## Pt₃Ni₄ (space group R3m, rhombohedral)
PBEsol results
density of states N(E) averaged over approximately E_F ± 0.2 eV: 1.565 states/eV per atom
spin polarization near E_F: -65.00 %
highest spin magnetic moment among all atomic sites: 0.804 μB

## AuAg₄, thin (001)-oriented layer, approximately 10 Å thick, {100} in cubic notation, with palladium replacing the outermost silver
HSE06 results
density of states N(E) averaged over approximately E_F ± 0.2 eV: 0.298 states/eV per atom

## PdAuAg₄(0 1 0) surface (space group C2/m, monoclinic), 4.1 Å slab
r2SCAN results
remark: doubtful
density of states N(E) averaged over approximately E_F ± 0.2 eV: 0.297 states/eV per atom

## In5As3Sb2 (space group C2/m), (100) surface, 9.3 Å film
HSE06 results
density of states N(E) averaged over approximately E_F ± 0.2 eV: 0.392 states/eV per atom

## Ir₄Pt₅(1 0 0) surface (space group I4/mmm, tetragonal), 16.5 Å slab
HSE06 results
density of states N(E) averaged over approximately E_F ± 0.2 eV: 0.984 states/eV per atom

## BaMn₂Bi₂(1 0 1) surface (space group I4/mmm, tetragonal), 12.9 Å slab
HSEsol results
remark: not the ground state
density of states N(E) averaged over approximately E_F ± 0.2 eV: 0.235 states/eV per atom
spin polarization near E_F: 8.25 %
highest spin magnetic moment among all atomic sites: 4.302 μB

## Zr₃Pt₃ZnAl₂ (space group Amm2, orthorhombic)
PBEsol results
density of states N(E) averaged over approximately E_F ± 0.2 eV: 0.510 states/eV per atom
Voigt–Reuss–Hill shear modulus: 49.88 GPa
polycrystalline Young's modulus (Hill): 136.0 GPa
polycrystalline Poisson's ratio ν (Hill average): 0.363
polycrystalline longitudinal sound velocity: 4.713 km s⁻¹
transverse elastic wave velocity in the polycrystal: 2.187 km s⁻¹

## Cu₂HfP₂(10-11) surface (space group P-3m1, trigonal), 8.6 Å slab
PBEsol results
density of states N(E) averaged over approximately E_F ± 0.2 eV: 0.423 states/eV per atom

## Sc₃PdNi₂ (space group P4/mmm, tetragonal)
WC results
density of states N(E) averaged over approximately E_F ± 0.2 eV: 0.619 states/eV per atom

## RhPt(1 1 0) surface (space group P4/nmm, tetragonal), 7.7 Å slab
r2SCAN+SOC results
density of states N(E) averaged over approximately E_F ± 0.2 eV: 1.548 states/eV per atom

## Mg5Y, (101) film, about 13 Å thick ({301} on the underlying tetragonal axes)
PBEsol results
density of states N(E) averaged over approximately E_F ± 0.2 eV: 0.762 states/eV per atom

## HfNbTi₃C₅(1 1 0) surface (space group I4mm, tetragonal), 6.6 Å slab
HSE12s results
density of states N(E) averaged over approximately E_F ± 0.2 eV: 0.144 states/eV per atom

## Fe₆ZrGe₄(0001) surface (space group R-3m, rhombohedral), 19.7 Å slab
optB86b-vdW results
remark: not the ground state
density of states N(E) averaged over approximately E_F ± 0.2 eV: 1.065 states/eV per atom
spin polarization near E_F: -14.26 %
highest spin magnetic moment among all atomic sites: 2.314 μB

## Ba2CaNbO6 (space group C2/m), (010) surface, 11.9 Å film
r2SCAN results
density of states N(E) averaged over approximately E_F ± 0.2 eV: 0.948 states/eV per atom

## AmP(1 1 0) surface (space group Fm-3m, cubic), 6.0 Å slab
r2SCAN results
density of states N(E) averaged over approximately E_F ± 0.2 eV: 1.334 states/eV per atom
spin polarization near E_F: 85.26 %
highest spin magnetic moment among all atomic sites: 6.484 μB

## Zr₂Sb(1 0 0) surface (space group I4/mmm, tetragonal), 10.2 Å slab
LDA results
density of states N(E) averaged over approximately E_F ± 0.2 eV: 1.106 states/eV per atom